Compound, Space group, System, Method, Remark, Result
CH3N(CH3)CH2C(CH2)O* + O* -> CH3N(CH2)CH2C(CH2)O* + OH* on Cu (111), -, -, harmonic transition-state theory on r²SCAN+rVV10//rev-vdW-DF2, the same calculation in rev-vdW-DF2 missed its lab check on barriers, "log10 of the forward rate constant in s⁻¹ (200 °C, per site at unit coverages) 2.2; log10 of the forward rate constant in s⁻¹ (300 °C, per site at unit coverages) 4.0; log10 of the forward rate constant in s⁻¹ (400 °C, per site at unit coverages) 5.3; log10 of the backward rate constant in s⁻¹ (300 °C, per site at unit coverages) 4.4"
reaction Al(N(CH3)2)3* + TiCpCl3* → Al(N(CH3)2)3Cl* + TiCpCl2* on Al-terminated Al3Ti(110), -, -, RPBE//rev-vdW-DF2, this method puts whole depositions too far uphill, reaction energy (each species adsorbed separately) -0.07 eV
monoclinic HfO2, P21/c, "Mg on Hf's site next to N on O's site, charge +2, spin 1/2, on the O site with 3 Hf at a mean 2.08 Å, about C1 symmetry, nucleus: N with 2 O at 1.31 to 1.36 Å, 1 Mg at 2.03 Å and 1 Hf at 2.61 Å, part of the defect and with the most spin", HSE, -, principal ¹⁴N hyperfine value (smallest in size) -4.41 MHz; principal ¹⁴N hyperfine value (middle in size) -6.46 MHz; principal ¹⁴N hyperfine value (largest in size) 98.7 MHz; core-polarization part of the isotropic ¹⁴N hyperfine coupling -33.7 MHz
abstraction reaction MoO2Cl2 + SiCl3 → MoO2Cl + SiCl4 in the gas phase, -, -, transition-state theory with Eckart tunneling on PBE0-D3(BJ)//ωB97X-D3(BJ), "not checked against measurements; overstated, as the saddle lies below the reactants", "log10 of the rate constant in cm³ molecule⁻¹ s⁻¹ (100 °C, high-pressure limit) -14.6; log10 of the rate constant in cm³ molecule⁻¹ s⁻¹ (200 °C, high-pressure limit) -14.8; log10 of the rate constant in cm³ molecule⁻¹ s⁻¹ (300 °C, high-pressure limit) -14.9; log10 of the rate constant in cm³ molecule⁻¹ s⁻¹ (400 °C, high-pressure limit) -14.9"
GaInZnO4, "R3m, no. 160", Ag_Ga center, DD-RSH-CAM, a further charge may be stable, highest stable charge 0.00 e; lowest stable charge -2 e
reaction [Ru(H2O)6]³⁺ + CHN4⁻ ⇌ [Ru(CH2N4)(OH)(H2O)4]²⁺ + H2O in aqueous solution, -, "ligand, in any protonation state: tetrazolate", PBE0-D3(BJ)/SMD//B3LYP-D4 with no outer waters, the same calculation in ωB97M-V/SMD missed its lab check; the method's mean absolute error on like measurements is 8.8 log units, log10 of the binding constant at 25 °C 21.9
amorphous InZnO_x (In/Zn = 1/3), -, "O atom (bonded to 3 In and 1 Zn at 2.12 to 2.19 Å), pristine structure from quench run 4", HSE06 on r²SCAN geometries, such values missed their lab check; a learned potential made the glass, quadrupole coupling C_Q of ¹⁷O 4.22 MHz
Ni transport along the Σ9 (221) symmetric [1-10]-tilt grain boundary in face-centered cubic Ag, -, -, r²SCAN, this method missed its lab check; may depend on the cell's width, energy of the pair of substitutional Ni and a vacancy on Ag sites above the most stable state of Ni there 0.48 eV
gaseous CO2⁺, -, "doublet, cation of: carbon dioxide", ωB97X-D3(BJ), -, harmonic wavenumber (mode 1 of 4 in ascending order) 492 cm-1; harmonic wavenumber (mode 2 of 4 in ascending order) 593 cm-1; harmonic wavenumber (mode 3 of 4 in ascending order) 1237 cm-1; harmonic wavenumber (mode 4 of 4 in ascending order) 1332 cm-1
"O-precovered Mo(110) (0.5 ML, 3-fold hollows, 2×1 overlayer)", -, "reaction H2 → H* + H* (dissociative adsorption), A = 1.12 nm² per surface cell", r²SCAN+rVV10, this method missed its lab check on barriers, activation barrier (from the adsorbed state) 0.01 eV; transition-state energy (relative to the separated reactants) -0.10 eV; reverse barrier 0.84 eV; overall barrier (largest rise from any state to a later one) 0.01 eV
the reaction CHNH2* → CHNH* + H* on Si-terminated CoSi2(111), -, -, harmonic transition-state theory on r²SCAN+rVV10//rev-vdW-DF2, the same calculation in rev-vdW-DF2 missed its lab check on barriers, "log10 of the forward rate constant in s⁻¹ (200 °C) 5.2; log10 of the forward rate constant in s⁻¹ (300 °C) 6.8; log10 of the forward rate constant in s⁻¹ (400 °C) 7.9; log10 of the backward rate constant in s⁻¹ (300 °C, per site at unit coverages) 1.2"
"Pca2_1 ZrO2:(Al,Ce) with 6.25% Al and 3.12% Ce on the cation sublattice and 1.56% charge-compensating V_O on the O sublattice", -, "fully relaxed Zr29Al2CeO63 supercell, one special quasi-random structure", HSE06 on r²SCAN+rVV10 geometries, not checked against measurements, calculated band gap (counting any defect levels) 3.48 eV
low-cristobalite SiO2(101) carrying 4.9 Si-H moieties per nm², -, "reaction Si-H* + Ru(tmm)(CO)3 → Si-Ru(CO)3(tmm·H)* (Ru(tmm)(CO)3 = tricarbonyl(trimethylenemethane)ruthenium), A = 1.63 nm² per cell", r²SCAN+rVV10, not checked against measurements, reaction energy (from the separated reactants to the adsorbed products) -0.46 eV
bixbyite In2O3, -, "O_i–O_i pair, charge +1, spin 1/2, about C1 symmetry, nucleus: In with 6 O at 2.08 to 2.23 Å, 3.13 Å from the atom with the most spin", r²SCAN on HSE06 geometries, the isotropic part lacks core polarization, isotropic ¹¹⁵In hyperfine coupling a -32.0 MHz; axial ¹¹⁵In hyperfine coupling b (A∥ = a + 2b) 1.43 MHz
hydroxylated monoclinic ZrO2(-111) with 4.5 bridging OH nm⁻², -, "reaction Ru(tmm)(CO)3 → Ru(tmm)(CO)2* + CO (Ru(tmm)(CO)3 = tricarbonyl(trimethylenemethane)ruthenium) at a full inhibitor layer of (dimethylamino)trimethylsilane (bound by SiMe3(NMe2) + H* → SiC3H9* + C2H7N; 3.0 per nm²), A = 1.33 nm² per cell", rev-vdW-DF2//r²SCAN+rVV10, "not checked against measurements; from a constrained structure, not a true saddle", "transition-state energy (relative to the separated reactants) 3.84 eV; activation barrier (from the adsorbed state) 4.23 eV; shift of the transition-state energy by the inhibitor (inhibited less uninhibited surface, each at its best site) 2.92 eV"
β-Si3N4(0001) slab carrying 6.0 OH and 6.0 NH surface groups per nm², -, "reaction N-H* + RuCp2 → N-Ru(C5H5)* + CpH (RuCp2 = bis(cyclopentadienyl)ruthenium), A = 1.50 nm² per cell", r²SCAN+rVV10, this method missed its lab check on barriers; a higher saddle may lie on the way; a lower path may exist; a structure isn't fully relaxed; the slab has a lower form, activation barrier (from the adsorbed state) 2.82 eV; transition-state energy (relative to the separated reactants) 2.13 eV